Simulation summary

Task: estimate the r2SCAN+rVV10 result for HfCp(NMe2)3 adsorbed on a free sheet of graphene (coverage 0.77 per nm², intact).
Answer: smallest interatomic distance between non-bonded adsorbate H and surface C atoms 2.65 Å, largest Hf-C bond length change upon adsorption -0.050 Å and largest Hf-N bond length change upon adsorption 0.024 Å